DFT results

Crystal, Theory, Multiplicity of the most stable spin state
gaseous WBr4F, ωB97M-V//ωB97X-D3(BJ), 2